First-principles data

We ran r2SCAN on a P_i center in sellaite (MgF2) (remark: the spin is unsure; a lower state may be missing) and found that its unpaired electrons (charge -2) is 1, its unpaired electrons (charge -3) is 0.0, its local moment on the P atom (charge +2, in its PAW sphere) is 0.40 μB, its local moment on the P atom (charge 0, in its PAW sphere) is 0.38 μB and its local moment on the P atom (charge -2, in its PAW sphere) is 0.36 μB.
We ran r2SCAN on an Au_Si center in Si (remark: the spin is unsure) and found that its unpaired electrons (charge +1) is 0.0, its unpaired electrons (charge 0) is 1, its unpaired electrons (charge -1) is 0.0 and its local moment on the Au atom (charge 0, in its PAW sphere) is 0.14 μB.
We ran r2SCAN on a N_O center in alpha-Al2O3 (remark: the spin is unsure) and found that its unpaired electrons (charge +5) is 0.0, its unpaired electrons (charge +4) is 1, its unpaired electrons (charge +3) is 0.0, its unpaired electrons (charge +1) is 2, its unpaired electrons (charge 0) is 1 and its unpaired electrons (charge -1) is 0.0.
We ran r2SCAN on a S_P center in GaP and found that its unpaired electrons (charge +1) is 0.0, its unpaired electrons (charge 0) is 1 and its local moment on the S atom (charge 0, in its PAW sphere) is 0.05 μB.
When a Ta_i center in tetragonal perovskite TiBaO3 is calculated with r2SCAN (remark: the perfect host is probably unstable at 0 K; a lower state may be missing; the spin is unsure; the guest may have taken a host atom's site), the unpaired electrons (charge +5) is 0.0 and the unpaired electrons (charge +4) is 1.
We ran r2SCAN on a Hf_Li center in ferroelectric NbLiO3 (remark: the spin is unsure) and found that its unpaired electrons (charge +3) is 0.0 and its unpaired electrons (charge +2) is 1.
We ran r2SCAN on a Si_O center in argutite (GeO2) and found that its unpaired electrons (charge +4) is 0.0, its unpaired electrons (charge +2) is 0.0 and its unpaired electrons (charge +1) is 1.
We ran r2SCAN on a H_O center in TiZrPb2O6 in R3m (9b site, 1 Ti and 1 Zr neighbors at an average distance of 2.05 Å) and found that its unpaired electrons (charge +1) is 0.0, its unpaired electrons (charge 0) is 1 and its unpaired electrons (charge -1) is 0.0.
When an Au_i center in tungstenite (WS2) in P6_3/mmc is calculated with r2SCAN+rVV10 (remark: the spin is unsure; a lower state may be missing), the unpaired electrons (charge +1) is 0.0, the unpaired electrons (charge 0) is 1, the unpaired electrons (charge -1) is 0.0 and the local moment on the Au atom (charge 0, in its PAW sphere) is 0.13 μB.
We ran r2SCAN on Ni on Be's site in wurtzite BeO in P63mc and found that its unpaired electrons (charge +2) is 2, its unpaired electrons (charge +1) is 3, its unpaired electrons (charge 0) is 2, its unpaired electrons (charge -1) is 1, its unpaired electrons (charge -2) is 0.0 and its local moment on the Ni atom (charge +2, in its PAW sphere) is 1.22 μB.
When Mo on Mg's site in MgAl2O4 spinel in Fd-3m is calculated with r2SCAN (remark: the spin is unsure), the unpaired electrons (charge -2) is 4, the local moment on the Mo atom (charge +3, in its PAW sphere) is 0.80 μB, the local moment on the Mo atom (charge +2, in its PAW sphere) is 1.66 μB, the local moment on the Mo atom (charge +1, in its PAW sphere) is 2.46 μB, the local moment on the Mo atom (charge 0, in its PAW sphere) is 3.17 μB and the local moment on the Mo atom (charge -1, in its PAW sphere) is 3.72 μB.
We ran r2SCAN on a S_F center in rhombohedral AlF3 and found that its unpaired electrons (charge +5) is 0.0, its unpaired electrons (charge +4) is 1, its unpaired electrons (charge +3) is 0.0, its unpaired electrons (charge +2) is 1, its unpaired electrons (charge +1) is 0.0 and its unpaired electrons (charge 0) is 1.
When a Ta_Ga center in GaAs is calculated with r2SCAN (remark: the spin is unsure), the unpaired electrons (charge +2) is 0.0, the unpaired electrons (charge +1) is 1, the unpaired electrons (charge 0) is 2, the local moment on the Ta atom (charge +1, in its PAW sphere) is 0.64 μB and the local moment on the Ta atom (charge 0, in its PAW sphere) is 1.16 μB.
When a Cu_i center in 2H-WSe2 in P6_3/mmc is calculated with r2SCAN+rVV10 (remark: a lower state may be missing; the spin is unsure), the unpaired electrons (charge +1) is 0.0, the unpaired electrons (charge 0) is 1 and the local moment on the Cu atom (charge 0, in its PAW sphere) is 0.07 μB.
When a Sn_S center in wurtzite CdS is calculated with r2SCAN+rVV10 (remark: the spin is unsure), the unpaired electrons (charge +2) is 0.0, the unpaired electrons (charge +1) is 3, the unpaired electrons (charge 0) is 2 and the unpaired electrons (charge -1) is 1.
When a Mg_i center in α-As2Se3 is calculated with r2SCAN+rVV10 (remark: a lower state may be missing), the unpaired electrons (charge +2) is 0.0, the unpaired electrons (charge +1) is 1, the unpaired electrons (charge 0) is 0.0 and the local moment on the Mg atom (charge +1, in its PAW sphere) is 0.00 μB.
When a Co_Ti center in cubic TiSrO3 in Pm-3m is calculated with r2SCAN, the unpaired electrons (charge +2) is 3, the unpaired electrons (charge +1) is 2, the unpaired electrons (charge 0) is 1, the unpaired electrons (charge -1) is 0.0, the unpaired electrons (charge -2) is 3 and the unpaired electrons (charge -3) is 2.
We ran r2SCAN on a Mn_i center in ZnO (remark: a lower state may be missing) and found that its unpaired electrons (charge +4) is 3, its unpaired electrons (charge +3) is 4, its unpaired electrons (charge +2) is 5, its local moment on the Mn atom (charge +4, in its PAW sphere) is 2.82 μB, its local moment on the Mn atom (charge +3, in its PAW sphere) is 3.65 μB and its local moment on the Mn atom (charge +2, in its PAW sphere) is 4.39 μB.
We ran r2SCAN on S on N's site in Si2CN4 in Aea2 (on the 8b site with 1 C neighbours at a mean 1.21 Å) and found that its unpaired electrons (charge +1) is 0.0, its unpaired electrons (charge 0) is 1, its unpaired electrons (charge -1) is 0.0 and its local moment on the S atom (charge 0, in its PAW sphere) is 0.12 μB.
We ran r2SCAN+rVV10 on As on N's site in h-BN in P63/mmc and found that its unpaired electrons (charge +1) is 1, its unpaired electrons (charge 0) is 0.0, its unpaired electrons (charge -1) is 1 and its local moment on the As atom (charge -1, in its PAW sphere) is 0.01 μB.
When a Si_N center in InN is calculated with r2SCAN, the unpaired electrons (charge +4) is 1 and the local moment on the Si atom (charge +4, in its PAW sphere) is 0.11 μB.
We ran r2SCAN on a C_O center in ordered Hf0.5Zr0.5O2 in P2_1 (ordered alloy structure, 2a position with a local environment of 2 Zr, 2 Hf and 4 O, site–neighbour distances averaging 2.38 Å) and found that its unpaired electrons (charge +6) is 0.0, its unpaired electrons (charge +4) is 0.0, its unpaired electrons (charge +3) is 1, its unpaired electrons (charge +1) is 1, its unpaired electrons (charge 0) is 0.0 and its unpaired electrons (charge -1) is 1.
When a Cr_i center in InAs is calculated with r2SCAN+rVV10 (remark: a lower state may be missing), the unpaired electrons (charge +2) is 4, the unpaired electrons (charge +1) is 5, the local moment on the Cr atom (charge +2, in its PAW sphere) is 3.46 μB and the local moment on the Cr atom (charge +1, in its PAW sphere) is 3.68 μB.
When a W_i center in t-ZrO2 is calculated with r2SCAN (remark: the spin is unsure; a lower state may be missing), the unpaired electrons (charge +6) is 0.0, the unpaired electrons (charge +5) is 1, the unpaired electrons (charge +4) is 0.0 and the unpaired electrons (charge +2) is 0.0.
We ran r2SCAN on a Pt_i center in anatase TiO2 in I4_1/amd (remark: the spin is unsure; a lower state may be missing) and found that its unpaired electrons (charge +5) is 1, its unpaired electrons (charge +4) is 0.0, its unpaired electrons (charge +2) is 0.0 and its local moment on the Pt atom (charge +5, in its PAW sphere) is 0.30 μB.
When a P_O center in MgO is calculated with r2SCAN (remark: the spin is unsure), the unpaired electrons (charge +5) is 0.0, the unpaired electrons (charge +3) is 0.0, the unpaired electrons (charge +1) is 2, the unpaired electrons (charge 0) is 1, the unpaired electrons (charge -1) is 0.0 and the local moment on the P atom (charge +1, in its PAW sphere) is 0.68 μB.
When a S_O center in alpha-Ga2O3 is calculated with r2SCAN, the unpaired electrons (charge +6) is 0.0, the unpaired electrons (charge +5) is 1, the unpaired electrons (charge +4) is 0.0 and the unpaired electrons (charge 0) is 0.0.
We ran r2SCAN on an Y_Ti center in tetragonal TiPbO3 in P4mm and found that its unpaired electrons (charge 0) is 1 and its unpaired electrons (charge -1) is 0.0.
When a Ru_Al center in AlSb is calculated with r2SCAN+rVV10 (remark: the spin is unsure), the unpaired electrons (charge +1) is 0.0, the unpaired electrons (charge 0) is 1 and the local moment on the Ru atom (charge 0, in its PAW sphere) is 0.62 μB.
We ran r2SCAN on interstitial N in cubic BAs in F-43m (remark: the spin is unsure; a lower state may be missing) and found that its unpaired electrons (charge +1) is 0.0, its unpaired electrons (charge 0) is 1, its unpaired electrons (charge -1) is 0.0 and its local moment on the N atom (charge 0, in its PAW sphere) is 0.01 μB.
When a Mo_Al center in ordered Ga0.25Al0.75P in P-43m (alloy with an ordered atomic arrangement) is calculated with r2SCAN (remark: the spin is unsure), the unpaired electrons (charge +1) is 2, the unpaired electrons (charge -1) is 0.0 and the local moment on the Mo atom (charge +1, in its PAW sphere) is 1.61 μB.
When an Au_i center in β-Si3N4 is calculated with r2SCAN (remark: the spin is unsure; a lower state may be missing), the unpaired electrons (charge +1) is 0.0, the unpaired electrons (charge 0) is 1, the unpaired electrons (charge -1) is 0.0 and the local moment on the Au atom (charge 0, in its PAW sphere) is 0.34 μB.